Calculated properties

- bare W(110), reaction Mo(CO)6 → Mo(CO)5* + CO* at a full inhibitor layer of pyrrole (bound by pyrrole → C4H4N* + ½ H2; 4.7 per nm²), less one molecule per cell,, 1.48 nm² cell, gas at 10 Pa: transition-state theory on optB88-vdW//r2SCAN+rVV10 (remark: not checked against measurements; from a constrained structure, not a true saddle; the product can fall back, so it assumes a further step that takes 1 s; with estimated vibrations) log10 of the net rate per site in s⁻¹ at 150 °C, ignoring competing reactions -0.2, log10 of the net rate per site in s⁻¹ at 250 °C, ignoring competing reactions -1.2, log10 of the net rate per site in s⁻¹ at 350 °C, ignoring competing reactions -3.4
- amorphous HfO2 with 6.7 OH per nm², reaction OH* + Hacac → acac* + H2O (Hacac = acetylacetone (enol)), 1.19 nm² cell, gas at 10 Pa: transition-state theory on rev-vdW-DF2//r2SCAN+rVV10 (remark: this method missed its lab check on sticking probabilities; one patch of a glass that a learned potential made) log10 of the net rate per site in s⁻¹ at 150 °C, ignoring competing reactions 4.4, log10 of the net rate per site in s⁻¹ at 250 °C, ignoring competing reactions 4.3, log10 of the net rate per site in s⁻¹ at 350 °C, ignoring competing reactions 4.0, log10 of the net rate per site in s⁻¹ at 450 °C, ignoring competing reactions 3.6
- amorphous Si3N4 surface with 4.3 NH2 nm⁻² and 4.3 NH nm⁻², reaction N-H* + MoCl5 → N-MoCl4* + HCl, 1.16 nm² cell, gas at 10 Pa: transition-state theory on optB88-vdW//r2SCAN+rVV10 (remark: r2SCAN+rVV10 missed its lab check on sticking probabilities; includes a surface proton's move; its edge-sharing tetrahedra may be unusually reactive; one patch of a glass that a learned potential made; the adsorbed by-product has given its proton to another atom; the slab has a lower form) log10 of the net rate per site in s⁻¹ at 150 °C, ignoring competing reactions -4.3, log10 of the net rate per site in s⁻¹ at 250 °C, ignoring competing reactions -1.1, log10 of the net rate per site in s⁻¹ at 350 °C, ignoring competing reactions 1.1, log10 of the net rate per site in s⁻¹ at 450 °C, ignoring competing reactions 2.6
- clean TiN(100), reaction [C6H13S]* + Ru(EtCp)2 → EtCp* + [C6H13S]Ru(EtCp) (Ru(EtCp)2 = bis(ethylcyclopentadienyl)ruthenium) at a full inhibitor layer of hexanethiol (bound by HexSH → C6H13S* + ½ H2; 5.6 per nm²), less one molecule per cell,, 1.78 nm² cell, gas at 10 Pa: transition-state theory on r2SCAN+rVV10 (remark: not checked against measurements; from a constrained structure, not a true saddle; the final products' energy is unknown; with estimated vibrations) log10 of the net rate per site in s⁻¹ at 150 °C, ignoring competing reactions -64.2, log10 of the net rate per site in s⁻¹ at 250 °C, ignoring competing reactions -52.1, log10 of the net rate per site in s⁻¹ at 350 °C, ignoring competing reactions -43.9
- bare Cu(111) slab, reaction [C8H20NSi]* + HfCl4 → Cl* + [C8H20NSi]HfCl3* at a full inhibitor layer of butyl(dimethylamino)dimethylsilane (bound by SiMe2(nBu)(NMe2) → SiC8H20N* + ½ H2; 1.3 per nm²), 1.48 nm² cell, gas at 10 Pa: transition-state theory on r2SCAN+rVV10 (remark: not checked against measurements; the product can fall back, so it assumes a further step that takes 1 s; with estimated vibrations) log10 of the net rate per site in s⁻¹ at 150 °C, ignoring competing reactions -16.4, log10 of the net rate per site in s⁻¹ at 250 °C, ignoring competing reactions -15.5, log10 of the net rate per site in s⁻¹ at 350 °C, ignoring competing reactions -15.0
- amorphous Ta2O5 with 4.7 OH/nm², reaction O-H* + Ru(PhEt)(Et-chd) → O-Ru(PhEt)(Et-chd·H)* (Ru(PhEt)(Et-chd) = (1-ethyl-1,4-cyclohexadiene)(ethylbenzene)ruthenium), 1.27 nm² cell, gas at 10 Pa: transition-state theory on HSE06-D3(BJ)//r2SCAN+rVV10 (remark: r2SCAN+rVV10 missed its lab check on sticking probabilities; a lower path may exist; a structure isn't fully relaxed; one patch of a glass that a learned potential made; the path runs on past a lower product; the product can fall back, so it assumes a further step that takes 1 s; the slab has a lower form; with estimated vibrations) log10 of the net rate per site in s⁻¹ at 150 °C, ignoring competing reactions -8.6, log10 of the net rate per site in s⁻¹ at 250 °C, ignoring competing reactions -7.3, log10 of the net rate per site in s⁻¹ at 350 °C, ignoring competing reactions -8.0, log10 of the net rate per site in s⁻¹ at 450 °C, ignoring competing reactions -9.0
- bare Mo(110) slab, reaction Mo(CO)6 → Mo(CO)5* + CO* at a full inhibitor layer of hexafluoroacetylacetone (enol) (bound by Hhfac → C5HO2F6* + ½ H2; 2.6 per nm²), less one molecule per cell,, 1.54 nm² cell, gas at 10 Pa: transition-state theory on optB88-vdW//r2SCAN+rVV10 (remark: not checked against measurements; from a constrained structure, not a true saddle; the top may be a constrained point on the way into the layer; with estimated vibrations) log10 of the net rate per site in s⁻¹ at 150 °C, ignoring competing reactions 4.0, log10 of the net rate per site in s⁻¹ at 250 °C, ignoring competing reactions 3.2, log10 of the net rate per site in s⁻¹ at 350 °C, ignoring competing reactions 2.5
- bare Ru(0001), reaction HfCp(NMe2)3 → C11H22HfN3* + H* (by C-H scission; HfCp(NMe2)3 = (cyclopentadienyl)tris(dimethylamido)hafnium) at a full inhibitor layer of pivalic acid (bound by tBuCOOH → C5H9O2* + ½ H2; 3.8 per nm²), less one molecule per cell,, 1.57 nm² cell, gas at 10 Pa: transition-state theory on r2SCAN+rVV10 (remark: not checked against measurements; an unconfirmed saddle; assumes that the H is carried off; the inhibitors move aside, over an unknown barrier; with estimated vibrations) log10 of the net rate per site in s⁻¹ at 150 °C, ignoring competing reactions -6.1, log10 of the net rate per site in s⁻¹ at 250 °C, ignoring competing reactions -6.3, log10 of the net rate per site in s⁻¹ at 350 °C, ignoring competing reactions -6.4
- amorphous Al2O3 with 7.2 OH per nm², reaction Ru(tmm)(CO)3 → Ru(tmm)(CO)2* + CO (Ru(tmm)(CO)3 = tricarbonyl(trimethylenemethane)ruthenium) at a full inhibitor layer of acetic acid (bound by AcOH + OH* → C2H3O2* + H2O; 5.4 per nm²), less one molecule per cell,, 1.11 nm² cell, gas at 10 Pa: transition-state theory on rev-vdW-DF2//r2SCAN+rVV10 (remark: not checked against measurements; from a constrained structure, not a true saddle; one patch of a glass that a learned potential made; the final products' energy is unknown; the reference layer relaxed to a lower form; the slab has a lower form; with estimated vibrations) log10 of the net rate per site in s⁻¹ at 150 °C, ignoring competing reactions -36.5, log10 of the net rate per site in s⁻¹ at 250 °C, ignoring competing reactions -29.6, log10 of the net rate per site in s⁻¹ at 350 °C, ignoring competing reactions -24.9
- amorphous SiO2 with 4.1 OH/nm², reaction O-H* + InMe3 → O-InMe2* + CH4 (InMe3 = trimethylindium), 1.45 nm² cell, gas at 10 Pa: transition-state theory on r2SCAN+rVV10 (remark: this method missed its lab check on sticking probabilities; one patch of a glass that a learned potential made; the slab has a lower form) log10 of the net rate per site in s⁻¹ at 150 °C, ignoring competing reactions 4.3, log10 of the net rate per site in s⁻¹ at 250 °C, ignoring competing reactions 4.2, log10 of the net rate per site in s⁻¹ at 350 °C, ignoring competing reactions 3.8, log10 of the net rate per site in s⁻¹ at 450 °C, ignoring competing reactions 3.3
- amorphous TiO2 with 4.1 OH per nm², reaction O-H* + Ru(EtCp)2 → O-Ru(EtCp)* + EtCpH (Ru(EtCp)2 = bis(ethylcyclopentadienyl)ruthenium) at a full inhibitor layer of acetylacetone (enol) (bound by Hacac + OH* → C5H7O2* + H2O; 2.0 per nm²), 1.46 nm² cell, gas at 10 Pa: transition-state theory on rev-vdW-DF2//r2SCAN+rVV10 (remark: not checked against measurements; from a constrained structure, not a true saddle; one patch of a glass that a learned potential made; with estimated vibrations) log10 of the net rate per site in s⁻¹ at 150 °C, ignoring competing reactions -25.8, log10 of the net rate per site in s⁻¹ at 250 °C, ignoring competing reactions -21.2, log10 of the net rate per site in s⁻¹ at 350 °C, ignoring competing reactions -18.0
- m-ZrO2(-111) hydroxylated with 4.5 bridging OH nm⁻², reaction O-H* + MoO2Cl2 → O-MoO2Cl* + HCl at a full inhibitor layer of (dimethylamino)trimethylsilane (bound by SiMe3(NMe2) + H* → SiC3H9* + C2H7N; 3.0 per nm²), less one molecule per cell,, 1.33 nm² cell, gas at 10 Pa: transition-state theory on ωB97M-V//r2SCAN+rVV10 (remark: not checked against measurements; from a constrained structure, not a true saddle; the products lie above the transition state; with estimated vibrations) log10 of the net rate per site in s⁻¹ at 250 °C, ignoring competing reactions 4.2, log10 of the net rate per site in s⁻¹ at 400 °C, ignoring competing reactions 4.2, log10 of the net rate per site in s⁻¹ at 550 °C, ignoring competing reactions 4.1